Calculated properties

## MoW2ZrS6Te2 [Imm2]
PET-MAD-S 1.6 (machine-learned potential) results
remark: doubtful: it includes the strain energy of another functional's geometry
enthalpy of mixing ΔH$_{mix}$ from the Imm2 end members W$_3$ZrS$_6$Te$_2$ and Mo$_3$ZrS$_6$Te$_2$: 9.889 meV per atom